DFT results

According to GGA-PBEsol, BeCd3TeS3 in Amm2 (with the lattice vectors of BeHg3TeS3) has an onset of strong absorption (10 per μm) of 2.704 eV, a reflectance at 589 nm of 24.13 %, a refractive index at 589 nm of 2.911, an extinction coefficient at 589 nm of 0.226, a refractive index at 193 nm of 1.980 and an extinction coefficient at 193 nm of 1.951.